## monoclinic HfO2 [P21/c], Ni at the Hf position (Ni_Hf), charge 0, spin 1, about C1 symmetry, nucleus: O with 3 Hf at 2.04 to 2.18 Å, 4.02 Å from the atom with the most spin
HSE06 results
remark: the ground state is unsure
smallest-magnitude principal value of the ¹⁷O hyperfine tensor: -1.00 MHz
oxygen-17 hyperfine interaction tensor eigenvalue with the middle absolute value: -1.20 MHz
¹⁷O A-tensor eigenvalue of largest magnitude: -12.9 MHz
core contribution to the ¹⁷O Fermi contact term: 3.17 MHz

## α-Al2O3 [R-3c], vacancy of O next to a vacancy of O, charge -1, spin 1/2, about Ci symmetry, nucleus: O with 4 Al at 1.84 to 1.97 Å, 3.04 Å from the atom with the most spin, mean of 2 alike
HSE06 results
smallest-magnitude principal value of the ¹⁷O hyperfine tensor: -18.5 MHz
oxygen-17 hyperfine interaction tensor eigenvalue with the middle absolute value: -18.5 MHz
¹⁷O A-tensor eigenvalue of largest magnitude: -23.7 MHz
core contribution to the ¹⁷O Fermi contact term: 0.93 MHz

## α-quartz SiO2 [P3221], B on Si's site next to N on O's site, charge -1, spin 1/2, about C1 symmetry, nucleus: O with 1 B at 1.47 Å and 1 Si at 1.58 Å, 2.42 Å from the atom with the most spin
HSE06 results
smallest-magnitude principal value of the ¹⁷O hyperfine tensor: -16.7 MHz
oxygen-17 hyperfine interaction tensor eigenvalue with the middle absolute value: -16.9 MHz
¹⁷O A-tensor eigenvalue of largest magnitude: -34.9 MHz
core contribution to the ¹⁷O Fermi contact term: 4.42 MHz